r²SCAN gives Hf2GeSiO8 [C2/m] a formation energy of -3.01 eV/atom. LDA predicts that Pt2PdNiSi4 [Pm] (remark: doubtful: it includes the strain energy of another functional's geometry) has a formation energy of -0.63 eV/atom. SevenNet-l3i5+D3(BJ) (machine-learned potential) predicts that Zn2MgO3 [Cm] (50% unlike-species pairs, Cm ordering) has a formation energy of -1.87 eV/atom. PET-OMat-S (machine-learned potential) gives Ba2SbTaS6 [R-3] a formation energy of -1.21 eV/atom. PET-OMat-S (machine-learned potential) gives GaB3PSb2As [Pm] a formation energy of 0.23 eV/atom. SevenNet-l3i5 (machine-learned potential) gives GeSiO4 [P21/c] a formation energy of -2.09 eV/atom. PBEsol gives GaAlAsSb [R3m] (remark: doubtful: it includes the strain energy of another functional's geometry) a formation energy of -0.19 eV/atom. PET-OMAD-S+D3(BJ) (machine-learned potential) predicts that BiSbSeTe2 [C2/m] (67% unlike-species pairs, C2/m ordering) has a formation energy of -0.24 eV/atom. LDA gives Al2Ta3Ti3C4 [P-3m1] (remark: doubtful: it includes the strain energy of another functional's geometry) a formation energy of -0.82 eV/atom. PBEsol gives Li8GeO6 [R-3] a formation energy of -1.95 eV/atom. PBEsol+D3 predicts that Ga2AsSb [P3m1] has a formation energy of -0.18 eV/atom. revPBE gives Na2LiBiO4 [P-6m2] a formation energy of -1.00 eV/atom. SevenNet-0 (machine-learned potential) predicts that ZnCdO2 [R-3m] has a formation energy of -1.16 eV/atom. PBE predicts that NbAlSr3O7 [I4mm] (remark: doubtful: it includes the strain energy of another functional's geometry) has a formation energy of -2.88 eV/atom. vdW-DF-cx gives SnZrS3Se [P3m1] (remark: doubtful: it includes the strain energy of another functional's geometry) a formation energy of -1.03 eV/atom. PET-MAD-S 1.6 (machine-learned potential) gives Pt2GeSi [Pm] a formation energy of -0.58 eV/atom.